First-principles data

diamond (carbon), substitutional aluminum impurity, net charge -1 e; r2SCAN; on-site IFC of Al (isotropic) 43.5 eV/Å²